At the r2SCAN+rVV10 level, the reaction Hf(NMe2)4 → Hf(NMe2)3* + NMe2* (Hf(NMe2)4 = tetrakis(dimethylamido)hafnium) at a full inhibitor layer of acetic acid (bound by AcOH → C2H3O2* + ½ H2; 6.7 per nm²), less one molecule per cell, on bare Cu(111) surface (surface cell area 1.48 nm²) (remark: not checked against measurements; the inhibitors move aside, over an unknown barrier) shows an energy of the transition state with respect to the separated reactants of -0.21 eV, a barrier height measured from the adsorbed state of 0.68 eV and a ΔE, separated reactants → adsorbed products of -0.49 eV.